Calculated properties

[r²SCAN] Pd₂Pt₃Co₂ [C2/m], NSP calculation: calculated band gap Eg = 0.00 eV